Q: What does HSE06 give for a (110)-oriented Zr4N surface (space group Cmce) (thickness t = 8.4 Å)?
A: The mean density of states in a window of roughly ±0.2 eV centred on E_F is 0.728 states/eV per atom.

Task: estimate the r²SCAN result for the (11-20) surface of Li4ZnN2 (space group R-3m) (7.2 Å film).
Answer: ionization potential 4.0 eV